DFT results

When a neutral Si vacancy (5-fold site) in Ca2Pt4SnSi3 in P-4m2 (30-atom cell) is calculated with BLYP, the D(E) averaged from about 0.4 eV below to about 0.4 eV above E_F is 0.424 states/eV per atom.
When the neutral V_Te defect in Pd₉Te₂Ti in P4/mmm (24-atom cell) is calculated with optB88-vdW, the D(E) averaged from about 0.4 eV below to about 0.4 eV above E_F is 0.836 states/eV per atom.
We ran SCAN+rVV10 on Nb8Pt in Fmmm and found that its D(E) averaged from about 0.4 eV below to about 0.4 eV above E_F is 0.844 states/eV per atom.
We ran LDA on the P_C defect in CV₂ in P3̄m1 (1 in 9) and found that its D(E) averaged from about 0.4 eV below to about 0.4 eV above E_F is 0.675 states/eV per atom.
When the neutral Oᵢ defect in AgAu₃La₂Si₄ in P4̄m2 (30-atom cell) is calculated with HSE06, the D(E) averaged from about 0.4 eV below to about 0.4 eV above E_F is 0.264 states/eV per atom.
We ran r2SCAN+D3(BJ)-ATM on Cr3Si-type Nb₃Pt and found that its D(E) averaged from about 0.4 eV below to about 0.4 eV above E_F is 1.050 states/eV per atom.
When the Ir_Rh defect (next to 1 P) in AsNi₂PRh₂ in P4mm (1 in 8) is calculated with vdW-DF-C09, the D(E) averaged from about 0.4 eV below to about 0.4 eV above E_F is 0.250 states/eV per atom.
When AlB2-type yttrium diboride in P6/mmm is calculated with TM, the D(E) averaged from about 0.4 eV below to about 0.4 eV above E_F is 0.336 states/eV per atom.
When CoFe₁₂Ge₃ in Pm3̄m is calculated with OFR2, the D(E) averaged from about 0.4 eV below to about 0.4 eV above E_F is 0.882 states/eV per atom, the near-E_F spin polarization is -31.75 % and the largest on-site spin moment is 2.499 μB.
When the neutral Y_In defect in InPd₄Sc₂Y in R3̄m (32-atom cell) is calculated with LDA, the D(E) averaged from about 0.4 eV below to about 0.4 eV above E_F is 0.626 states/eV per atom.
We ran HSE06 on the Ti_Zr defect (site 3 of 3) in Hf₃N₈Zr₅ in R3̄m (1 in 10) and found that its D(E) averaged from about 0.4 eV below to about 0.4 eV above E_F is 0.269 states/eV per atom.
When Ni₆W₇ in R3̄m is calculated with PBEsol, the D(E) averaged from about 0.4 eV below to about 0.4 eV above E_F is 0.956 states/eV per atom, the arithmetic mean of the Voigt and Reuss shear moduli is 88.03 GPa, the Hill Young's modulus E_H is 240.6 GPa, the c11 is 417.0 GPa, the c12 is 298.2 GPa and the c13 is 198.6 GPa.
When Si substituting for Ga in MnPdNiGa in I-4m2 (20% Si) is calculated with r2SCAN+rVV10, the D(E) averaged from about 0.4 eV below to about 0.4 eV above E_F is 0.379 states/eV per atom, the near-E_F spin polarization is -4.42 %, the net magnetic moment of the simulation cell (spin only) is 22.42 μB and the largest on-site spin moment is 3.913 μB.
We ran SOGGA on the neutral V_In defect (next to 3 In and 6 Ni) in In₃Ni₅RhSn₃ in Pmm2 (24-atom cell) and found that its D(E) averaged from about 0.4 eV below to about 0.4 eV above E_F is 0.545 states/eV per atom.
When a substitutional vanadium impurity at the Ta site in a sheet of S₄Se₂TaW₂ (1 in 5) is calculated with r²SCAN (remark: doubtful: the cells may be in different spin or electronic states, so their differences needn't come from the stated change), the D(E) averaged from about 0.4 eV below to about 0.4 eV above E_F is 0.262 states/eV per atom.
We ran optB86b-vdW on the Cd_Al defect in CsCl-type iron monoaluminide (1 in 16) and found that its D(E) averaged from about 0.4 eV below to about 0.4 eV above E_F is 1.175 states/eV per atom, its near-E_F spin polarization is -51.65 %, its net magnetic moment of the simulation cell (spin only) is 11.16 μB and its largest on-site spin moment is 1.246 μB.